According to DFT (PBEsol), TiNb2Mo3N6 [P3m1] has an average DOS within approximately ±0.4 eV of the Fermi level of 0.414 states/eV per atom.
At the r²SCAN+rVV10 level, cubic Fe3N4 [Fd-3m, cubic] shows an average DOS within approximately ±0.4 eV of the Fermi level of 0.538 states/eV per atom, a spin polarisation in the vicinity of the Fermi level of -12.86 % and a max. atomic spin moment ms of 2.108 μB.